Computed values

La4O4Se2S (Amm2) was studied in HSE06, where its calculated VBM–CBM gap equals 2.53 eV. Within r²SCAN+rVV10, orthorhombic Zn$_{7}$(CN$_{2}$)$_{6}$(OH)F (Imm2) is found to have a calculated VBM–CBM gap of 3.08 eV. Within HSE06, MoRuB4 (Pmma) is found to have a calculated VBM–CBM gap of 0.00 eV. Within HSE06, tetragonal Re$_{4}$V$_{2}$Nb$_{8}$O$_{7}$ (P4/mmm) is found to have a calculated VBM–CBM gap of 0.00 eV. Ag2Mg5Cd3I18 (P321) was studied in HSE06, where its calculated VBM–CBM gap equals 2.88 eV. Within HSE06, rhombohedral Si$_{3}$B$_{2}$C$_{6}$ (R$\bar{3}$c) is found to have a calculated VBM–CBM gap of 2.32 eV. Within r2SCAN, rhombohedral ordered Na$_{0.2}$Li$_{0.8}$F (R$\bar{3}$m) is found to have a calculated VBM–CBM gap of 8.78 eV. triclinic Mn$_{7}$FeO$_{18}$N (P1) was studied in r²SCAN+U, where its calculated VBM–CBM gap equals 1.54 eV. Within GW (G0W0 from r²SCAN), Rb6BaPb8O12 (R3) (start: r²SCAN) is found to have a calculated VBM–CBM gap of 3.31 eV. tetragonal Rb$_{3}$Ba$_{2}$ReO$_{12}$As$_{2}$ (I4$_{1}$/acd) was studied in r²SCAN0, where its calculated VBM–CBM gap equals 4.44 eV. orthorhombic Sn$_{2}$ZnO$_{5}$ (Pmn2$_{1}$) was studied in HSE06, where its calculated VBM–CBM gap equals 3.00 eV. monoclinic La$_{2}$SrC$_{6}$ (P2$_{1}$) was studied in r2SCAN, where its calculated VBM–CBM gap equals 1.35 eV. monoclinic VMnO$_{3}$ (Cc) was studied in r2SCAN, where its calculated VBM–CBM gap equals 0.30 eV. AgMgBeAlTe4 (I-4) was studied in DD-RSH-CAM with spin-orbit coupling, where its calculated VBM–CBM gap equals 2.88 eV. Ba2Ru3O9 (I23) was studied in r2SCAN, where its calculated VBM–CBM gap equals 0.00 eV. monoclinic CuAgSiTe$_{3}$ (Cc) was studied in HSE06, where its calculated VBM–CBM gap equals 0.98 eV. Within HSE06, orthorhombic PtLiSbS$_{2}$ (Pca2$_{1}$) is found to have a calculated VBM–CBM gap of 1.00 eV. Within an optimally tuned hybrid with spin-orbit coupling, cubic FrH (Fm$\bar{3}$m) is found to have a calculated VBM–CBM gap of 4.10 eV. Within HSE06, As2TeS2 (Pnn2) is found to have a calculated VBM–CBM gap of 1.87 eV. tetragonal SnZnTeO$_{6}$ (P4$_{2}$nm) was studied in G0W0 with spin-orbit coupling, where its calculated VBM–CBM gap equals 3.18 eV. monoclinic Ti$_{2}$Ba$_{2}$NF$_{9}$ (P2/c) was studied in r²SCANh, where its calculated VBM–CBM gap equals 4.41 eV. Within r²SCAN+rVV10, monoclinic SnMgLi$_{2}$Te$_{4}$ (Pm) is found to have a calculated VBM–CBM gap of 0.00 eV. Within r2SCAN, orthorhombic MoZrGe (Pnma) (spin polarisation off) is found to have a calculated VBM–CBM gap of 0.00 eV. Within DD-RSH-CAM with spin-orbit coupling, monoclinic MgBa$_{2}$O$_{3}$ (C2/c) is found to have a calculated VBM–CBM gap of 6.49 eV. Within r2SCAN, CaV4O11 (C2/m) is found to have a calculated VBM–CBM gap of 2.46 eV. trigonal Co$_{2}$WTiNaAs$_{3}$ (P3m1) was studied in HSE06, where its calculated VBM–CBM gap equals 1.01 eV. Within HSE06, tetragonal Sn$_{4}$CaTe$_{5}$ (I4/m) is found to have a calculated VBM–CBM gap of 0.85 eV. Cs3InSb2 (C2/m) (no spin) was studied in r²SCAN+rVV10, where its calculated VBM–CBM gap equals 1.05 eV. Within r²SCANh, trigonal Mo$_{2}$Si$_{2}$O$_{7}$ (P$\bar{3}$1m) is found to have a calculated VBM–CBM gap of 2.94 eV. Within HSE06, monoclinic Mg$_{2}$B$_{2}$O$_{5}$ (P2$_{1}$/c) is found to have a calculated VBM–CBM gap of 7.25 eV. Within r²SCAN+rVV10, CH (C2/c) (no spin) is found to have a calculated VBM–CBM gap of 0.00 eV. Within DD-r²SCANH with spin-orbit coupling, Rb2PbZnS4 (I-42m) is found to have a calculated VBM–CBM gap of 2.87 eV.